DFT results

Task: estimate the RPBE at r2SCAN's lattice result for a vacancy of Ga next to interstitial H in wurtzite GaN (space group P63mc) (charge -2, Cs symmetry).
Answer: length of the defect's H-N bond 1.038 angstrom and d(H···N) from the defect H to the closest acceptor it faces 2.458 angstrom

Task: estimate the r2SCAN result for H at an interstitial site in β-silicon nitride (space group P63/m) (C3-symmetric defect with net charge +1).
Answer: length of the defect's H-N bond 1.078 angstrom, d(H···N) from the defect H to the closest acceptor it faces 1.628 angstrom and total spin magnetic moment 0 Bohr magnetons

Q: What does RPBE at r2SCAN's lattice give for H at an interstitial site in Si2N2O (disilicon dinitride oxide) (space group Cmc21) (C1-symmetric defect with net charge +1)?
A: The length of the defect's H-N bond is 1.040 angstrom and the d(H···O) from the defect H to the closest acceptor it faces is 2.461 angstrom.

Task: estimate the PBEsol at r2SCAN's lattice result for H at an interstitial site in cubic boron nitride (charge state +1, Cs symmetry).
Answer: length of the defect's H-N bond 1.036 angstrom and d(H···N) from the defect H to the closest acceptor it faces 1.668 angstrom

Q: What does RPBE at r2SCAN's lattice give for a complex of a substitutional N impurity at the O site and H at an interstitial site in quartz (silica) (space group P3221) (C1-symmetric defect with net charge 0)?
A: The length of the defect's H-N bond is 1.020 angstrom and the d(H···O) from the defect H to the closest acceptor it faces is 2.383 angstrom.

Task: estimate the RPBE at r2SCAN's lattice result for a complex of H at an interstitial site and interstitial N in wurtzite aluminum nitride (C1-symmetric defect with net charge 0).
Answer: length of the defect's H-N bond 1.033 angstrom and d(H···N) from the defect H to the closest acceptor it faces 2.126 angstrom